| Crystal | Case | Theory | Remark | Harmonic frequency ω [cm-1] |
|---|---|---|---|---|
| (101) surface of α-cristobalite SiO2 with 4.9 Q³ silanols/nm² | band of the Hf-O stretch of O bonded to C and Hf (mixed with the skeletal bend at O bonded to C and Hf; rock of CH3 bonded to C; the higher in wavenumber of 2 such; one mode per cell) at the reacting site after the step O-H* + Hf(OEt)4 → O-Hf(OEt)3* + EtOH, cell area 1.6 nm² | PBEsol | such values missed their lab check in r2SCAN+rVV10; the product may have lower forms | 530 |